Computed values

r2SCAN gives an O atom (neighbours Ga at 1.85 Å (which has 4 O), Zn at 1.94 Å (4 O), In at 2.13 Å (3 O); 2.68 Å from the defect) at an O vacancy holding one H (charge -1; as H on metal; the missing O was bonded to 1 In and 2 Zn; nearest metals Zn at 1.6 Å, Zn at 1.8 Å, In at 1.8 Å, Zn at 2.8 Å and In at 2.9 Å) in amorphous 1:1:4 indium-gallium-zinc oxide (remark: such values missed their lab check; a learned potential made the glass; metals trap two of the electrons, and in HSE06 such forms are almost never as stable as charge +1) a ¹⁷O QCC (C_Q) of 4.69 MHz and an asymmetry ηQ of the quadrupole coupling tensor of 0.84.

LAK on r²SCAN geometries predicts that an O atom (bonded to 3 In and 1 Zn; 3.06 Å from the defect) at an O vacancy (charge 0; the missing O was bonded to 2 In and 2 Zn; nearest metals Zn at 1.8 Å, In at 1.9 Å, Zn at 2.1 Å, In at 2.4 Å and Ga at 3.4 Å) in amorphous 4:2:3 indium-gallium-zinc oxide (remark: such values missed their lab check; a learned potential made the glass) has a ¹⁷O QCC (C_Q) of 4.36 MHz.

LAK on r²SCAN geometries gives an O atom (bonded to 1 In and 2 Ga; 3.89 Å from the defect) at an O vacancy holding one H (charge -1; as H on metal; the missing O was bonded to 4 In; nearest metals In at 2.1 Å, In at 2.2 Å, In at 2.3 Å, In at 2.4 Å and Ga at 2.7 Å) in amorphous In-Ga oxide (In:Ga = 2:1) (remark: such values missed their lab check; a learned potential made the glass; it may ionize in a larger cell; metals trap two of the electrons, and in HSE06 such forms are almost never as stable as charge +1) a ¹⁷O QCC (C_Q) of 4.26 MHz.

HSE06 on r²SCAN geometries gives an O atom (bonded to 2 In and 1 Ga; 2.82 Å from the defect) at interstitial H (charge -1; as a hydroxyl; nearest metals Ga at 2.3 Å, In at 2.3 Å, In at 2.6 Å, In at 2.9 Å and Ga at 2.9 Å) in amorphous 3:2:1 indium-gallium-zinc oxide (remark: such values missed their lab check; a learned potential made the glass; it may ionize in a larger cell; metals trap two of the electrons, and in HSE06 such forms are almost never as stable as charge +1) a ¹⁷O QCC (C_Q) of 6.03 MHz.

LAK on r²SCAN geometries gives an O atom (bonded to 4 In; 3.80 Å from the defect) at an O vacancy holding two H (charge 0; as two H on metals; the missing O was bonded to 3 In and 1 Zn; nearest metals In at 2.0 Å, Zn at 2.3 Å, In at 2.5 Å, In at 2.5 Å and Zn at 2.6 Å) in amorphous In-Ga-Zn oxide (In:Ga:Zn = 2:1:3) (remark: such values missed their lab check; a learned potential made the glass) a ¹⁷O QCC (C_Q) of -2.45 MHz.

LAK on r²SCAN geometries predicts that an O atom (bonded to 4 In; 2.88 Å from the defect) at an O vacancy holding two H (charge 0; as two H on metals; the missing O was bonded to 3 In; nearest metals In at 1.8 Å, In at 2.3 Å, In at 2.4 Å, In at 3.1 Å and In at 3.3 Å) in amorphous InZnO_x (In/Zn = 5/1) (remark: such values missed their lab check; a learned potential made the glass) has a ¹⁷O QCC (C_Q) of 1.99 MHz.

r2SCAN gives an O atom (bonded to 4 In; 3.61 Å from the defect) at interstitial H (charge -1; as H on metal; nearest metals In at 1.7 Å, In at 3.1 Å, In at 3.1 Å, In at 3.2 Å and In at 3.5 Å) in glassy In2O3 (remark: such values missed their lab check; a learned potential made the glass; usually not the lowest form at this charge; includes a lasting rearrangement of the glass; the sign means little, as η is near 1) a ¹⁷O QCC (C_Q) of -2.05 MHz and an asymmetry ηQ of the quadrupole coupling tensor of 0.95.

r2SCAN predicts that an O atom (bonded to 1 In and 3 Zn; 3.71 Å from the defect) at interstitial H (charge -1; as H on metal; nearest metals Zn at 1.6 Å, Zn at 1.7 Å, Zn at 2.9 Å, Zn at 3.2 Å and Zn at 3.2 Å) in amorphous InZnO_x (In/Zn = 1/5) (remark: such values missed their lab check; a learned potential made the glass; usually not the lowest form at this charge; includes a lasting rearrangement of the glass) has a ¹⁷O QCC (C_Q) of 2.35 MHz and an asymmetry ηQ of the quadrupole coupling tensor of 0.63.

LAK on r²SCAN geometries gives an O atom (bonded to 3 Ga; to 1 In and 2 Ga without the defect; 2.62 Å from the defect) at interstitial H (charge -1; as a hydroxyl; nearest metals Ga at 2.4 Å, Ga at 2.6 Å, In at 2.7 Å, Ga at 2.9 Å and In at 2.9 Å) in amorphous In-Ga oxide (In:Ga = 1:2) (remark: such values missed their lab check; a learned potential made the glass; metals trap two of the electrons, and in HSE06 such forms are almost never as stable as charge +1; includes a lasting rearrangement of the glass) a ¹⁷O QCC (C_Q) of 4.13 MHz.

r2SCAN predicts that an O atom (of a hydroxyl; neighbours Ga at 1.91 Å (which has 3 O), Ga at 2.00 Å (5 O); H at 0.963 Å; 0.96 Å from the defect) at interstitial H (charge -1; as a hydroxyl; nearest metals Ga at 2.5 Å, Ga at 2.6 Å, Ga at 3.1 Å, Ga at 3.1 Å and Ga at 3.2 Å) in amorphous Ga2O3 (remark: such values missed their lab check; a learned potential made the glass; metals trap two of the electrons; includes a lasting rearrangement of the glass) has a ¹⁷O QCC (C_Q) of -7.03 MHz and an asymmetry ηQ of the quadrupole coupling tensor of 0.45.

LAK on r²SCAN geometries gives an O atom (bonded to 1 In, 1 Ga and 1 Zn at 1.84 to 2.04 Å) in amorphous 1:2:1 indium-gallium-zinc oxide (quenched sample no. 8, free of defects) (remark: such values missed their lab check; a learned potential made the glass) a ¹⁷O QCC (C_Q) of 5.15 MHz.

HSE06 on r²SCAN geometries gives an O atom (bonded to 3 In and 1 Zn; 3.31 Å from the defect) at interstitial H (charge -1; as H on metal; nearest metals In at 1.9 Å, In at 2.0 Å, Zn at 2.8 Å, In at 2.9 Å and Zn at 3.1 Å) in amorphous InZnO_x (In/Zn = 1/2) (remark: such values missed their lab check; a learned potential made the glass; usually not the lowest form at this charge) a ¹⁷O QCC (C_Q) of 2.28 MHz.

r2SCAN gives an O atom (bonded to 3 In and 1 Ga; 3.91 Å from the defect) at an O vacancy holding two H (charge +2; as one H on metal and a hydroxyl; the missing O was bonded to 2 In and 2 Ga; nearest metals Ga at 2.0 Å, In at 2.3 Å, Ga at 2.3 Å, In at 3.0 Å and In at 3.3 Å) in amorphous InGaO_x (In/Ga = 1/1) (remark: such values missed their lab check; a learned potential made the glass) a ¹⁷O QCC (C_Q) of -2.55 MHz and an asymmetry ηQ of the quadrupole coupling tensor of 0.42.

HSE06 on r²SCAN geometries predicts that an O atom (bonded to 3 In and 1 Zn; 2.63 Å from the defect) at an O vacancy holding two H (charge 0; as two H on metals; the missing O was bonded to 3 In and 1 Zn; nearest metals In at 2.1 Å, In at 2.1 Å, Zn at 2.3 Å, In at 2.5 Å and Zn at 2.9 Å) in amorphous 3:1:1 indium-gallium-zinc oxide (remark: such values missed their lab check; a learned potential made the glass) has a ¹⁷O QCC (C_Q) of 1.43 MHz.

r2SCAN predicts that an O atom (bonded to 3 In and 1 Ga; 3.52 Å from the defect) at an O vacancy holding one H (charge -1; as H on metal; the missing O was bonded to 1 In, 1 Ga and 2 Zn; nearest metals Ga at 2.0 Å, Zn at 2.1 Å, Zn at 2.1 Å, In at 2.5 Å and Ga at 3.3 Å) in amorphous In-Ga-Zn oxide (In:Ga:Zn = 3:1:2) (remark: such values missed their lab check; a learned potential made the glass; it may ionize in a larger cell; metals trap two of the electrons, and in HSE06 such forms are almost never as stable as charge +1) has a ¹⁷O QCC (C_Q) of -1.43 MHz and an asymmetry ηQ of the quadrupole coupling tensor of 0.25.

LAK on r²SCAN geometries predicts that an O atom (bonded to 2 Ga and 1 Zn; to 3 Ga and 1 Zn without the defect; 2.84 Å from the defect) at an O vacancy (charge +2; the missing O was bonded to 2 Ga and 1 Zn; nearest metals Zn at 2.1 Å, Ga at 2.1 Å, Ga at 2.5 Å, Ga at 3.1 Å and Ga at 3.7 Å) in amorphous GaZnO_x (Ga/Zn = 1/1) (remark: such values missed their lab check; a learned potential made the glass; includes a lasting rearrangement of the glass) has a ¹⁷O QCC (C_Q) of -3.91 MHz.

r2SCAN gives an O atom (of a hydroxyl; neighbours Zn at 2.05 Å (which has 4 O), In at 2.13 Å (6 O), In at 2.26 Å (5 O); H at 0.983 Å; 0.98 Å from the defect) at interstitial H (charge -1; as a hydroxyl; nearest metals In at 2.4 Å, In at 2.5 Å, Zn at 2.6 Å, In at 2.7 Å and In at 2.8 Å) in amorphous InZnO_x (In/Zn = 2/1) (remark: such values missed their lab check; a learned potential made the glass; it may ionize in a larger cell; metals trap two of the electrons, and in HSE06 such forms are almost never as stable as charge +1; includes a lasting rearrangement of the glass) a ¹⁷O QCC (C_Q) of -4.79 MHz and an asymmetry ηQ of the quadrupole coupling tensor of 0.18.

LAK on r²SCAN geometries gives an O atom (bonded to 2 In, 1 Ga and 1 Zn; 2.40 Å from the defect) at an O vacancy holding one H (charge -1; as H on metal; the missing O was bonded to 3 In and 1 Ga; nearest metals In at 2.2 Å, In at 2.6 Å, Ga at 2.7 Å, In at 2.8 Å and In at 3.3 Å) in amorphous 5:1:6 indium-gallium-zinc oxide (remark: such values missed their lab check; a learned potential made the glass; it may ionize in a larger cell; metals trap two of the electrons, and in HSE06 such forms are almost never as stable as charge +1) a ¹⁷O QCC (C_Q) of -3.32 MHz.

LAK on r²SCAN geometries gives an O atom (bonded to 3 Ga; 2.60 Å from the defect) at an O vacancy with one H 3.9 Å away (charge -1; as H on metal; the missing O was bonded to 2 Ga and 2 Zn; the metals nearest to the vacant site are Ga at 1.4 Å, Ga at 1.7 Å, Ga at 2.1 Å, Ga at 3.0 Å and Ga at 3.6 Å) in amorphous GaZnO_x (Ga/Zn = 5/1) (remark: such values missed their lab check; a learned potential made the glass; metals trap two of the electrons; the sign means little, as η is near 1) a ¹⁷O QCC (C_Q) of 4.50 MHz.

r2SCAN predicts that an O atom (bonded to 1 In and 3 Zn; 2.28 Å from the defect) at an O vacancy (charge +2; the missing O was bonded to 4 Zn; nearest metals Zn at 1.5 Å, Zn at 1.9 Å, Zn at 2.8 Å, Zn at 2.9 Å and Zn at 3.0 Å) in amorphous InZnO_x (In/Zn = 1/3) (remark: such values missed their lab check; a learned potential made the glass; includes a lasting rearrangement of the glass; the sign means little, as η is near 1) has a ¹⁷O QCC (C_Q) of 3.55 MHz and an asymmetry ηQ of the quadrupole coupling tensor of 0.98.

r2SCAN predicts that an O atom (bonded to 3 In and 1 Zn; 2.80 Å from the defect) at interstitial H (charge +1; as a hydroxyl; nearest metals Zn at 2.3 Å, Zn at 2.3 Å, Zn at 2.6 Å, In at 2.6 Å and In at 2.8 Å) in amorphous InZnO_x (In/Zn = 1/1) (remark: such values missed their lab check; a learned potential made the glass) has a ¹⁷O QCC (C_Q) of -3.43 MHz and an asymmetry ηQ of the quadrupole coupling tensor of 0.39.

HSE06 on r²SCAN geometries predicts that an O atom (bonded to 2 In and 1 Ga; 3.60 Å from the defect) at interstitial H (charge -1; as a hydroxyl; nearest metals Ga at 2.4 Å, Ga at 2.5 Å, In at 2.5 Å, Ga at 3.3 Å and Ga at 3.5 Å) in amorphous 1:4:1 indium-gallium-zinc oxide (remark: such values missed their lab check; a learned potential made the glass; the structure isn't a minimum in HSE06; metals trap two of the electrons, and in HSE06 such forms are almost never as stable as charge +1; includes a lasting rearrangement of the glass) has a ¹⁷O QCC (C_Q) of 5.52 MHz.

LAK on r²SCAN geometries predicts that an O atom (bonded to 2 In and 1 Ga; 3.75 Å from the defect) at interstitial H (charge -1; as a hydroxyl; nearest metals In at 2.5 Å, In at 2.6 Å, In at 2.8 Å, In at 3.0 Å and In at 3.3 Å) in amorphous In-Ga oxide (In:Ga = 3:1) (remark: such values missed their lab check; a learned potential made the glass; it may ionize in a larger cell; metals trap two of the electrons, and in HSE06 such forms are almost never as stable as charge +1) has a ¹⁷O QCC (C_Q) of 3.59 MHz.

HSE06 on r²SCAN geometries predicts that an O atom (bonded to 2 In and 2 Zn; 3.39 Å from the defect) at an O vacancy with one H 3.1 Å away (charge -1; as H on metal; the missing O was bonded to 1 In, 2 Ga and 1 Zn; the metals nearest to the vacant site are Zn at 1.6 Å, In at 2.0 Å, Ga at 2.3 Å, In at 3.2 Å and Ga at 3.4 Å) in a-InGaZnO4 at a low density of 5.24 g/cm³ (remark: such values missed their lab check; a learned potential made the glass; it may ionize in a larger cell; metals trap two of the electrons, and in HSE06 such forms are almost never as stable as charge +1) has a ¹⁷O QCC (C_Q) of 4.02 MHz.

LAK on r²SCAN geometries predicts that an O atom (bonded to 3 In and 1 Ga at 2.13 to 2.16 Å) in amorphous 2:3:1 indium-gallium-zinc oxide (quenched sample no. 6, free of defects) (remark: such values missed their lab check; a learned potential made the glass) has a ¹⁷O QCC (C_Q) of 2.13 MHz.

LAK on r²SCAN geometries gives an O atom (bonded to 3 In and 1 Zn; 3.47 Å from the defect) at an O vacancy (charge +2; the missing O was bonded to 2 In and 1 Ga; nearest metals In at 2.0 Å, In at 2.3 Å, Ga at 2.5 Å, In at 3.1 Å and In at 3.4 Å) in amorphous 2:1:1 indium-gallium-zinc oxide (remark: such values missed their lab check; a learned potential made the glass; includes a lasting rearrangement of the glass) a ¹⁷O QCC (C_Q) of -2.77 MHz.

HSE06 on r²SCAN geometries gives an O atom (bonded to 2 Ga and 1 Zn; 3.11 Å from the defect) at interstitial H (charge -1; as H on metal; nearest metals Zn at 1.6 Å, Zn at 1.7 Å, Zn at 2.5 Å, Zn at 3.0 Å and Ga at 3.0 Å) in amorphous GaZnO_x (Ga/Zn = 1/5) (remark: such values missed their lab check; a learned potential made the glass; usually not the lowest form at this charge; includes a lasting rearrangement of the glass) a ¹⁷O QCC (C_Q) of 5.19 MHz.

HSE06 on r²SCAN geometries predicts that an O atom (bonded to 1 In and 2 Ga; 3.85 Å from the defect) at an O vacancy holding one H (charge -1; as H on metal; the missing O was bonded to 4 Ga; nearest metals Ga at 1.4 Å, Ga at 1.8 Å, Ga at 2.3 Å, Ga at 2.5 Å and Ga at 3.3 Å) in amorphous In-Ga oxide (In:Ga = 1:5) (remark: such values missed their lab check; a learned potential made the glass; it may ionize in a larger cell; metals trap two of the electrons, and in HSE06 such forms are almost never as stable as charge +1) has a ¹⁷O QCC (C_Q) of 5.10 MHz.

HSE06 on r²SCAN geometries predicts that an O atom (bonded to 2 In and 1 Ga; 1.93 Å from the defect) at interstitial H (charge -1; as a hydroxyl; nearest metals In at 2.5 Å, In at 2.7 Å, In at 2.8 Å, Ga at 2.8 Å and Ga at 2.9 Å) in amorphous 10:1:1 indium-gallium-zinc oxide (remark: such values missed their lab check; a learned potential made the glass; it may ionize in a larger cell; metals trap two of the electrons, and in HSE06 such forms are almost never as stable as charge +1) has a ¹⁷O QCC (C_Q) of 4.55 MHz.

r2SCAN predicts that an O atom (neighbours Ga at 1.84 Å (which has 4 O), Ga at 1.89 Å (3 O), Zn at 2.05 Å (4 O); 2.44 Å from the defect) at an O vacancy (charge 0; the missing O was bonded to 2 Ga and 1 Zn; nearest metals Ga at 1.4 Å, Ga at 1.7 Å, Zn at 2.1 Å, Ga at 3.5 Å and Ga at 3.8 Å) in amorphous GaZnO_x (Ga/Zn = 2/1) (remark: such values missed their lab check; a learned potential made the glass) has a ¹⁷O QCC (C_Q) of -5.84 MHz and an asymmetry ηQ of the quadrupole coupling tensor of 0.63.